Simulation summary

GaAs, Si-vacancy pair (Si_Ga–V_Ga), Q = 0, S = 1, ~C1 by r2SCAN on HSE06 geometries (remark: the ground state is unsure) -> net unpaired spin on all arsenic atoms combined 1.74 electrons, net unpaired spin on all gallium atoms combined 0.25 electrons, net unpaired spin on all silicon atoms combined 0.01 electrons